Crystal; Space group; System; Method; Remark; Substitutional energy [eV]
Mg12AuIn3; P4/mmm; Cd substituting for In (site 1 of 2), 1 in 6; DFT-PBEsol; -; 0.18
GeBiTe3; P-31m; Se substituting for Te, 1 in 18; optB88-vdW; doubtful: it includes the strain energy of another functional's geometry; -0.26
cubic NpSb (neptunium monoantimonide); Fm-3m; bismuth substitutional on antimony (Bi_{Sb}), 1 out of 16; PET-OMat-S (machine-learned potential); -; 0.66
trigonal Mo4S2SeTe5; P3m1; arsenic substitutional on sulfur (As_{S}) (site 2 of 2), 1 out of 6; rev-vdW-DF2; -; 1.32
tetragonal Rb2GeCl4Br2; I4/mmm; tellurium substitutional on chlorine (Te_{Cl}), 1 out of 16; DFT-HSE06; doubtful: it includes the strain energy of another functional's geometry; 2.63
tetragonal TiPdNi2Ge2; P4mm; arsenic substitutional on germanium (As_{Ge}) (next to 4 Ni, 4 Pd and 1 Ti), 1 out of 8; DFT-PBEsol; -; -0.24
A15 Mo3Ge; -; antimony substitutional on germanium (Sb_{Ge}), 1 out of 8; DFT-PBEsol; -; 1.18
NbS; P3m1; Sn substituting for Nb, 1 in 18; r2SCAN+D3(BJ); -; 3.84
α-Ti; P63/mmc; Ir substituting for Ti, 1 in 36; DFT-HSE06; -; -1.09
β-Ti3Au; Pm-3n; tungsten substitutional on gold (W_{Au}), 1 out of 8; r2SCAN+SOC; doubtful: it includes the strain energy of another functional's geometry; 2.09
orthorhombic InGa5P2As4; Pmm2; mercury substitutional on gallium (Hg_{Ga}) (site 1 of 5), 1 out of 10; optB88-vdW; doubtful: it includes the strain energy of another functional's geometry; 1.79
La3MnAlS7; P63; Y substituting for La, 1 in 6; DFT-r2SCAN; not the ground state; 0.52
monoclinic Sn4Ge3Si5; Pm; lead substitutional on tin (Pb_{Sn}) (next to 2 Si and 2 Sn), 1 out of 8; PBEsol+D3(BJ); doubtful: it includes the strain energy of another functional's geometry; 0.71
β-tungsten silicide; -; iridium substitutional on tungsten (Ir_{W}), 1 out of 9; DFT-PBEsol; -; 1.57
tetragonal SrTaNO2; I4cm; lanthanum substitutional on strontium (La_{Sr}), 1 out of 8; r2SCAN+D3(BJ)-ATM; -; -0.35
D019 Fe3Ge; -; palladium substitutional on germanium (Pd_{Ge}), 1 out of 6; MACE-MPA-0 (machine-learned potential); -; 0.64